DFT results

We ran r2SCAN+rVV10 on a free-standing (010) film of 10 cation layers cut from β (C2/m) Ga2O3 (indexed on a 12.2 × 3.0 × 5.8 Å cell, at -2% biaxial strain, bare) (remark: not checked against measurements) and found that its longitudinal in-plane stress along the cell's 5.70 Å side in an equally strained bulk crystal (tension taken as positive) is -9.13 GPa, its tension-positive in-plane stress of the strain-matched bulk at right angles to the 5.70 Å cell edge is -6.37 GPa, its magnitude of the in-plane shear stress along the 5.70 Å cell edge in the bulk crystal at the same strain is 0.26 GPa, its surface stress component parallel to the 5.70 Å lattice vector (positive = tensile) is 0.94 N/m, its transverse surface stress (90° to the 5.70 Å cell axis, tensile > 0) is 1.29 N/m and its shear surface stress along the 5.70 Å cell edge (absolute value) is 0.78 N/m.